DFT results

Er2Mo3Si4 in No. 14; DFT (r2SCAN); volume 16.5 Å³/atom
spinel MgRh2O4 (311) surface; DFT (r2SCAN); surface energy 1.94 J/m2
Ba2MgF6 in I4/mmm; DFT (r2SCAN); net magnetic moment 0.00 μB/atom
Ca2Rh5B4 (010) surface in No. 69; RPBE; adsorption energy of CO by RPBE -2.171 eV
Ni2GeO4 (100) surface in No. 227, atoms: as cut, against: GaAs; r2SCAN+U; semilocal ionisation energy 6.85 eV; semilocal electron affinity 4.03 eV; barrier for electrons from GaAs without a hybrid 0.12 eV; barrier for holes from GaAs without a hybrid 1.73 eV; limiting barrier from GaAs without a hybrid 0.12 eV
ScNbC2 in R-3m; r2SCAN+rVV10; shear modulus 178 GPa; Young's modulus 428 GPa
FeIr7 in No. 225; DFT (r2SCAN); net magnetic moment 0.00 μB/atom
Zr3Sn4Sb2 in No. 5; DFT (r2SCAN); net magnetic moment 0.00 μB/atom
Y4HgSe2 (012) surface in No. 63; r2SCAN+rVV10; surface energy 1.09 J/m2
Ba6SnSbN2 (21-30) surface in No. 187; DFT (r2SCAN); surface energy 0.50 J/m2
Pb27TiSn8Te36 in Pmm2; r2SCAN+rVV10; net magnetic moment 0.03 μB/atom
niccolite (NiAs); r2SCAN-L; formation energy -0.25 eV/atom; vs experimental value: formation enthalpy -73.291 kJ/mol, or -0.37981 eV/atom (single crystal, 298.15 K)
La3AsO6 in Cmc21; DFT (r2SCAN); volume 17.0 Å³/atom
hexagonal MnPtGa; DFT (r2SCAN); formation energy -0.66 eV/atom
alpha-V2O5 in No. 59, element: V; PBEsol+U+V; mean U by linear response 6.84 eV; mean V to the ligands by linear response 1.47 eV; d share of the valence-band top by PBEsol+U+V 2 %
Ca6Sn2O in Fm-3m; DFT (r2SCAN); calculated least direct gap 0.56 eV